DFT results

Q: What does B2GP-PLYP-D3(BJ)//ωB97X-D3(BJ) give for Ru(PF3)4⁻ formation by electron attachment to gas-phase RuH(PF3)4 with loss of a neutral hydrogen atom (remark: not checked against measurements)?
A: The reaction threshold energy from thermochemistry at 0 K is -0.41 eV.

Task: estimate the B2GP-PLYP-D3(BJ)//ωB97X-D3(BJ) result for the gas-phase dissociative electron attachment e⁻ + ZnCl(OEt) → ZnCl⁻ + OEt (remark: not checked against measurements; a structure keeps a stray imaginary mode).
Answer: reaction threshold energy from thermochemistry at 0 K 1.42 eV

Task: estimate the CCSD(T)//ωB97X-D3(BJ) result for the gas-phase dissociative electron attachment e⁻ + YMe2(OH) → YMe2 + OH⁻ (remark: not checked against measurements).
Answer: reaction threshold energy from thermochemistry at 0 K 3.75 eV

Task: estimate the ωB97M-V//ωB97X-D3(BJ) result for the gas-phase dissociative ionization e⁻ + WO2(NEtMe)2 → WO(NEtMe)2 + O⁺ + 2 e⁻ (remark: not checked against measurements).
Answer: reaction threshold energy from thermochemistry at 0 K 20.82 eV

Task: estimate the CCSD(T)//ωB97X-D3(BJ) result for the gas-phase ion-pair formation e⁻ + SiI(NMe2) → Si(NMe2)⁺ + I⁻ + e⁻ (remark: not checked against measurements).
Answer: reaction threshold energy from thermochemistry at 0 K 6.41 eV

Task: estimate the ωB97M-V//ωB97X-D3(BJ) result for the gas-phase dissociative ionization e⁻ + NtBu → (CH3)2CN⁺ (rearranged) + CH3 + 2 e⁻ (parent molecule: tert-butylnitrene) (remark: not checked against measurements).
Answer: reaction threshold energy from thermochemistry at 0 K 6.96 eV

Q: What does CCSD(T)//ωB97X-D3(BJ) give for the gas-phase dissociative electron attachment e⁻ + ZnCl(OMe) → Zn(OMe) + Cl⁻ (remark: not checked against measurements)?
A: The reaction threshold energy from thermochemistry at 0 K is 1.01 eV.

Q: What does B2GP-PLYP-D3(BJ)//ωB97X-D3(BJ) give for the gas-phase dissociative ionization e⁻ + MoF(OH) → Mo(OH) + F⁺ + 2 e⁻ (remark: not checked against measurements)?
A: The reaction threshold energy from thermochemistry at 0 K is 22.80 eV.